We ran r2SCAN on La2Pt4BiSb3 (P-4m2) and found that its electrons per atom (filled shells, Bi 6s) is 1.8, its band centre from the Fermi level (filled shells, Bi 6s) is -11.46 eV, its electrons per atom (filled shells, Bi 6p) is 3.2, its band centre from the Fermi level (filled shells, Bi 6p) is -4.06 eV, its electrons per atom (filled shells, Sb 5s) is 1.6 and its band centre from the Fermi level (filled shells, Sb 5s) is -10.21 eV.